Bi5Se8 (F-43m) was studied in DFT (LDA), where its density of electronic states g(E) within roughly 0.4 eV on either side of the Fermi level equals 0.415 states/eV per atom, its Hill shear modulus equals 4.28 GPa, its Hill-averaged Young's modulus equals 12.29 GPa, its elastic stiffness constant C11 equals 37.46 GPa, its elastic stiffness constant C12 equals 29.23 GPa and its elastic stiffness constant C44 equals 4.40 GPa.